Relaxed structures from a DFT study of Mo on Zr's site in ZrO2 (P21/c)

They can include metastable forms and reference structures, such as a clean host or a free molecule. Learned potentials proposed many of the starting structures, and made any amorphous part.

A periodic cell (MoO96Zr47, charge +1, net moment 1 μB), relaxed in r2SCAN:
144
Lattice="-4.2817 -10.4501 -5.2588 4.2817 -10.4501 5.2588 -11.1779 5.2251 5.2588" pbc="T T T"
Zr -3.393 -10.234 -3.742
O -4.954 -9.104 -2.763
O -4.47 -11.798 -2.523
O -4.476 -6.561 -2.508
O -2.627 -14.8 -1.814
O -7.777 -9.573 -1.82
O -2.633 -9.569 -1.823
O -2.611 -4.309 -1.828
Zr -6.054 -10.669 -1.528
Zr -6.063 -5.454 -1.522
Zr -3.81 -13.285 -1.097
Zr -8.973 -8.06 -1.102
Zr -3.813 -8.055 -1.103
O -2.099 -17.398 -0.809
O -7.239 -12.182 -0.813
O -2.08 -12.188 -0.813
O -12.406 -6.955 -0.807
O -7.247 -6.96 -0.807
O -2.09 -6.946 -0.806
O -0.319 -19.697 -0.183
O -5.387 -14.414 -0.113
O -0.233 -14.411 -0.114
O -10.552 -9.18 -0.114
O -5.384 -9.181 -0.121
O -0.243 -9.178 -0.115
O -10.554 -3.956 -0.117
O -5.383 -3.953 -0.126
O -0.245 -3.948 -0.115
O -4.908 -11.72 0.115
O -10.072 -6.495 0.116
O -4.917 -6.491 0.125
O -3.059 -13.939 0.817
O -8.216 -8.723 0.809
O -3.049 -8.716 0.814
O -13.423 -3.483 0.802
O -8.214 -3.497 0.807
O -3.048 -3.467 0.778
Zr -1.347 -18.068 1.103
Zr -6.487 -12.841 1.103
Zr -1.337 -12.839 1.102
Zr -11.644 -7.614 1.107
Zr -6.491 -7.618 1.109
Zr -1.329 -7.615 1.105
Zr -11.663 -2.394 1.092
Zr -6.493 -2.392 1.105
Zr -1.322 -2.4 1.128
Zr -4.253 -15.456 1.528
Zr 0.895 -15.461 1.523
Zr -9.406 -10.231 1.523
Zr -4.249 -10.227 1.526
Zr 0.903 -10.233 1.519
Zr -9.409 -5.003 1.525
Zr -4.243 -4.998 1.524
Zr 0.902 -5.009 1.531
Zr -4.255 0.215 1.531
O -2.526 -16.56 1.821
O -7.681 -11.332 1.819
O -2.507 -11.317 1.817
O -12.844 -6.098 1.811
O -7.688 -6.115 1.831
O -2.52 -6.097 1.813
O -7.683 -0.884 1.82
O -2.522 -0.884 1.807
O -5.83 -14.333 2.512
O -0.675 -14.325 2.519
O -10.985 -9.111 2.513
O -5.823 -9.106 2.514
O -0.591 -9.112 2.534
O -10.992 -3.879 2.507
O -5.825 -3.881 2.507
O -0.673 -3.878 2.517
O -5.83 1.341 2.516
O -5.355 -17.019 2.742
O -10.51 -11.812 2.74
O -5.346 -11.793 2.746
O -10.514 -6.569 2.747
O -10.514 -1.34 2.745
O -5.351 -1.343 2.744
O -0.174 -11.788 2.754
O -5.35 -6.562 2.757
O -0.199 -6.57 2.751
O -8.65 -14.792 3.432
O -3.5 -14.797 3.439
O -8.653 -9.563 3.444
O -3.485 -9.56 3.437
O -8.656 -4.34 3.437
O -3.489 -4.333 3.426
O -8.657 0.874 3.449
O 1.806 -9.574 3.475
Zr -6.927 -15.897 3.73
Zr -12.075 -10.67 3.728
Zr -6.936 -10.681 3.733
Zr -1.773 -10.672 3.74
Zr -12.086 -5.438 3.728
Zr -6.929 -5.442 3.736
Zr -1.774 -5.448 3.735
Zr -12.079 -0.217 3.735
Zr -6.927 -0.223 3.738
Zr -9.87 -13.311 4.138
Zr 0.438 -13.294 4.138
Zr -9.846 -2.83 4.15
Zr -4.692 -13.285 4.155
Zr -9.845 -8.056 4.154
Zr -4.689 -8.059 4.158
Zr 0.478 -8.044 4.176
Zr -4.687 -2.829 4.152
Zr -9.835 2.389 4.167
O -8.134 -12.193 4.441
O -2.958 -12.182 4.447
O 2.261 -12.118 4.406
O -2.966 -6.951 4.454
O -8.136 -6.929 4.484
O -8.119 -1.739 4.451
O -6.274 -9.18 5.145
O -1.108 -9.186 5.141
O -6.263 -3.955 5.14
O -10.978 3.981 5.331
O -10.949 -11.739 5.373
O -5.799 -11.723 5.376
O -0.619 -11.725 5.371
O -10.928 -6.483 5.386
O -5.792 -6.503 5.404
O -0.622 -6.509 5.371
O -10.938 -1.266 5.378
O -5.787 -1.27 5.374
O -9.095 -8.702 6.079
O -3.934 -8.727 6.068
O 1.21 -8.713 6.07
O -9.09 -3.505 6.076
O -3.934 -3.498 6.065
O -9.107 1.751 6.077
Zr -7.362 -7.637 6.36
Zr -2.213 -7.622 6.365
Zr -7.365 -2.4 6.362
Zr -5.124 -10.237 6.785
Zr -5.127 -4.993 6.788
O -8.556 -11.322 7.076
O -3.421 -6.126 7.089
O -8.552 -0.879 7.073
O -8.523 -6.085 7.164
O -6.684 -9.085 7.773
O -6.727 -3.914 7.777
O -6.305 -6.519 8.064
Mo -7.831 -5.497 8.98

A periodic cell (MoO96Zr47, net moment 2 μB), relaxed in r2SCAN:
144
Lattice="-4.2817 -10.4501 -5.2588 4.2817 -10.4501 5.2588 -11.1779 5.2251 5.2588" pbc="T T T"
Zr -3.396 -10.227 -3.745
O -4.96 -9.104 -2.743
O -4.472 -11.791 -2.537
O -4.476 -6.569 -2.509
O -2.63 -14.799 -1.815
O -7.783 -9.573 -1.809
O -2.634 -9.572 -1.819
O -2.629 -4.353 -1.813
Zr -6.055 -10.669 -1.528
Zr -6.05 -5.44 -1.524
Zr -3.819 -13.282 -1.111
Zr -8.971 -8.056 -1.101
Zr -3.815 -8.057 -1.1
O -2.089 -17.406 -0.812
O -7.242 -12.186 -0.812
O -2.084 -12.188 -0.819
O -12.393 -6.966 -0.82
O -7.243 -6.956 -0.81
O -2.084 -6.965 -0.811
O -0.273 -19.649 -0.12
O -5.392 -14.407 -0.12
O -0.238 -14.407 -0.118
O -10.549 -9.181 -0.115
O -5.391 -9.18 -0.114
O -0.241 -9.182 -0.113
O -10.55 -3.957 -0.118
O -5.386 -3.953 -0.115
O -0.241 -3.95 -0.122
O -4.911 -11.718 0.109
O -10.069 -6.493 0.119
O -4.913 -6.492 0.121
O -3.066 -13.936 0.81
O -8.219 -8.715 0.815
O -3.059 -8.715 0.819
O -13.389 -3.485 0.813
O -8.217 -3.496 0.81
O -3.059 -3.477 0.811
Zr -1.339 -18.073 1.104
Zr -6.491 -12.843 1.102
Zr -1.339 -12.842 1.105
Zr -11.649 -7.614 1.104
Zr -6.49 -7.616 1.105
Zr -1.33 -7.619 1.106
Zr -11.651 -2.392 1.098
Zr -6.488 -2.397 1.104
Zr -1.343 -2.37 1.08
Zr -4.248 -15.456 1.523
Zr 0.898 -15.457 1.528
Zr -9.408 -10.229 1.526
Zr -4.254 -10.229 1.527
Zr 0.907 -10.238 1.546
Zr -9.409 -5.004 1.528
Zr -4.248 -5 1.525
Zr 0.895 -4.998 1.527
Zr -4.256 0.22 1.529
O -2.52 -16.546 1.816
O -7.679 -11.325 1.816
O -2.522 -11.324 1.816
O -12.837 -6.093 1.805
O -7.687 -6.112 1.83
O -2.52 -6.098 1.81
O -7.68 -0.882 1.819
O -2.533 -0.874 1.826
O -5.827 -14.332 2.51
O -0.672 -14.326 2.512
O -10.984 -9.108 2.512
O -5.828 -9.105 2.515
O -0.637 -9.113 2.521
O -10.986 -3.881 2.511
O -5.83 -3.882 2.516
O -0.676 -3.875 2.508
O -5.831 1.343 2.515
O -5.349 -17.019 2.744
O -10.508 -11.809 2.745
O -5.351 -11.794 2.744
O -5.351 -6.567 2.749
O -0.195 -6.574 2.747
O -10.505 -1.347 2.746
O -5.352 -1.345 2.75
O -0.198 -11.791 2.751
O -10.511 -6.569 2.75
O -8.651 -14.795 3.438
O -3.498 -14.796 3.441
O -8.654 -9.565 3.446
O -3.497 -9.571 3.442
O -8.653 -4.343 3.441
O -3.5 -4.348 3.443
O -8.658 0.873 3.448
O 1.713 -9.592 3.475
Zr -6.927 -15.897 3.73
Zr -12.078 -10.671 3.731
Zr -6.934 -10.676 3.735
Zr -1.775 -10.674 3.739
Zr -12.086 -5.44 3.731
Zr -6.926 -5.444 3.737
Zr -1.768 -5.446 3.73
Zr -12.08 -0.221 3.735
Zr -6.929 -0.222 3.737
Zr -9.849 2.399 4.149
Zr -9.864 -13.306 4.157
Zr -4.691 -13.286 4.154
Zr 0.487 -13.266 4.153
Zr -9.845 -8.055 4.161
Zr -4.689 -8.058 4.157
Zr 0.485 -8.068 4.162
Zr -9.846 -2.836 4.157
Zr -4.688 -2.833 4.159
O -8.125 -12.189 4.444
O -2.965 -12.185 4.447
O 2.199 -12.161 4.442
O -2.959 -6.961 4.443
O -8.131 -6.935 4.481
O -8.118 -1.739 4.454
O -6.269 -9.181 5.145
O -1.112 -9.183 5.14
O -6.266 -3.957 5.151
O -10.957 3.993 5.308
O -10.942 -11.724 5.377
O -5.79 -11.721 5.375
O -0.638 -11.718 5.38
O -10.933 -6.489 5.389
O -5.785 -6.498 5.38
O -0.627 -6.496 5.372
O -10.938 -1.267 5.378
O -5.789 -1.269 5.379
O -9.092 -8.709 6.081
O -3.936 -8.717 6.073
O 1.204 -8.701 6.084
O -9.087 -3.506 6.079
O -3.939 -3.486 6.076
O -9.106 1.755 6.077
Zr -7.357 -7.624 6.372
Zr -2.205 -7.618 6.359
Zr -7.368 -2.396 6.368
Zr -5.122 -10.234 6.787
Zr -5.129 -5.007 6.792
O -8.549 -11.324 7.074
O -3.398 -6.104 7.071
O -8.552 -0.874 7.072
O -8.535 -6.114 7.158
O -6.697 -9.104 7.772
O -6.728 -3.905 7.792
O -6.22 -6.555 8.005
Mo -7.776 -5.45 8.954
